Calculated properties

* an O vacancy with 2 N in place of 2 O beside it near the interface of amorphous SiO2 on amorphous InGaZnO4 (model 2), 2.3 Å into the amorphous InGaZnO4 from interface 1: r2SCAN (remark: one site in one model; the defect moves or rebonds away from this site; an unsure charge correction; a lower structure may be missing; a nearby site is lower; a lower state of another sort isn't counted; includes a wider rearrangement of the stack; its depth differs with its charge; not checked against measurements) passivation reaction energy, atom exchange with N₂ and O₂ molecules, negative for an exothermic reaction, with the Fermi level at mid-gap of amorphous InGaZnO₄ 6.56 eV